Calculated properties

PBE0 run on tiemannite (mercury selenide) finished: calculated E_g^dir = 0.680 eV; vs measured: band gap = 0.0 eV (zero-gap material)